[HSE06] FeMn₂Ni₈Pt in Cm, monoclinic: magnetization M = 1.4 μ_B/atom
[LDA] ordered Mg₀.₅Zn₀.₅Si₀.₅Ge₀.₅P₂ in I4̄, tetragonal (remark: doubtful: it includes the strain energy of another functional's geometry): E_form = -0.3 eV/atom
[PET-MAD-S 1.6 (machine-learned potential)] ordered AlAs₀.₅Sb₀.₅ in Pmc2₁, orthorhombic: E_form = -0.4 eV/atom
[r2SCAN+rVV10] titanium in P6/mmm, hexagonal, (101̄1) slab, 20.5 Å thick film: work function = 4.1 eV; vs experiment: Ti (P63/mmc): work function = 4.2 eV (photoelectric emission)
[PBEsol] monoclinic Cu₂S₃Si in Cc, monoclinic: unit cell dimension a = 6.268 angstrom, unit-cell edge length b = 11.02 angstrom, c lattice constant = 6.266 angstrom, mass per unit volume = 4.072 g/cm^3, average distance from each atom to its closest neighbor = 2.173 angstrom, β (conventional cell) = 108.6 °; vs experiment: a = 5.29, c = 10.156 Å (low-temperature form, 298 K, on the paper's own axes), density = 3.63 g/cm³ (low-temperature)
[PBEsol] Pt₄V in I4/m, tetragonal, (110) slab, 8.7 Å thick film: calculated energy band gap = 0.0 eV
[r2SCAN] ordered AlAs₀.₂₅Sb₀.₇₅ in P3m1, trigonal, (112̄0) slab, 6.4 Å thick film: surface energy per unit area = 0.6 J m-2
[PBEsol] Ru₅Sc₄Zr in P4/mmm, tetragonal, (110) slab, 6.8 Å thick film: electronic DOS in a window of about ±0.2 eV centered on the Fermi energy = 1.157 states/eV per atom
[r2SCAN] Bi₂F₈Fe in C2/m, monoclinic, (010) slab, 3.7 Å thick film: surface energy per unit area = 0.4 J m-2
[PBEsol] Cu₅Pd₄ in I4/mmm, tetragonal: electronic DOS in a window of about ±0.2 eV centered on the Fermi energy = 0.558 states/eV per atom
[LDA] Rh₂Sb in Pnma, orthorhombic, neutral vacancy on the rhodium sublattice (VRh) (site 2 of 2), supercell size: 24 atoms, chemical potential limit: Rh-rich (remark: doubtful: it includes the strain energy of another functional's geometry): E_f = 0.6 eV
[HSE06] BiNiF6 in R-3, Cd substituting for Ni, 1 in 4 (remark: doubtful: it includes the strain energy of another functional's geometry): substitution energy E_sub = 0.7 eV
[PBEsol] BiMg₅ in R32, rhombohedral: volume per atom = 24 Å3/atom
[PET-OMAD-S (machine-learned potential)] BiIn₁₀Sn₄ in I4/m, tetragonal, neutral vacancy on the indium sublattice (VIn) (10-fold site), 30-atom cell, μi = μi(pure element): E_f = 0.3 eV
[PBEsol] MgCd2HgSe4 in Pmm2, Sb substituting for Se (next to 2 Cd and 2 Hg), 1 in 16: calculated width of the largest electronic gap close to EF = 0.271 eV, calculated HOMO-LUMO energy gap ΔEHL = 0.000 eV
[PBEsol] Co₃Fe₂Pd₃ in P4̄m2, tetragonal, neutral vacancy on the cobalt sublattice (VCo) (next to 2 Co, 4 Fe and 6 Pd), calculated in a cell of 32 atoms: electronic DOS in a window of about ±0.4 eV centered on the Fermi energy = 0.868 states/eV per atom, spin polarization near EF = -55.80 %, M_tot per cell = 45.69 Bohr magnetons, max. atomic spin moment ms = 3.099 Bohr magnetons